Within HSE06, manganese(II) hexafluorotitanate (MnTiF6) in Fm-3m is found to have a total magnetic moment per atom of 0.6 Bohr magnetons per atom.
Within r2SCAN, χ-Co3W ([0001] axis strained uniaxially by -1%) is found to have a total magnetic moment per atom of 0.4 Bohr magnetons per atom.
AgEuSeF in P4/nmm ([110] axis strained uniaxially by +1%) was studied in SOGGA, where its total magnetic moment per atom equals 1.7 Bohr magnetons per atom.
Within LDA+SOC, NiCo4 in Immm (+2.4% equibiaxial strain in (100)) is found to have a total magnetic moment per atom of 1.4 Bohr magnetons per atom.
Within r2SCAN, ZnCrF6 in R-3 (+2.4% uniaxial strain along [0001]) is found to have a total magnetic moment per atom of 0.2 Bohr magnetons per atom.
Within LDA, cesium hexafluoroosmate(V) (CsOsF6) in R-3 ([1-100] axis strained uniaxially by -3%) is found to have a total magnetic moment per atom of 0.4 Bohr magnetons per atom.
Within r2SCAN, Heusler InPd2Gd is found to have a total magnetic moment per atom of 1.8 Bohr magnetons per atom.
CuAcSeO6 in P312 (lattice fixed to that of AcCuTeO6) was studied in r²SCAN+rVV10, where its total magnetic moment per atom equals 0.2 Bohr magnetons per atom.
FeIr5 in Cmmm was studied in v2-sregTM, where its total magnetic moment per atom equals 0.0 Bohr magnetons per atom.
CrAu2O2 in P-3m1 (-0.5% equibiaxial strain in (0001)) was studied in PBEsol (remark: doubtful: the k-mesh, or the interpolation on it, may be too coarse), where its total magnetic moment per atom equals 0.5 Bohr magnetons per atom.
Within r²SCAN+D3(BJ)-ATM, Ba2LaRuO6 in P-1 (remark: not the ground state) is found to have a total magnetic moment per atom of 0.3 Bohr magnetons per atom.
Heusler GaCo2Ta (-3.6% (001) biaxial strain, out-of-plane dimension fixed) was studied in LDA, where its total magnetic moment per atom equals 0.2 Bohr magnetons per atom.